Computed values

At the r2SCAN level, SrBi2O6 in P-31m shows a ρ_calc of 6.92 g cm⁻³, a decomposition energy ΔEd (compound minus competing phases) of 21 meV/atom and an E_coh per atom of 4.09 eV per atom. Experimentally, Pt2Si (P-62m) has a density of 16.271 g/cm³ (β, Fe2P type, X-ray density). According to r2SCAN, beta-diplatinum silicide has a ρ_calc of 15.90 g cm⁻³, a decomposition energy ΔEd (compound minus competing phases) of 122 meV/atom, an E_coh per atom of 5.99 eV per atom and a total DOS at the Fermi energy of 0.18 per eV per atom.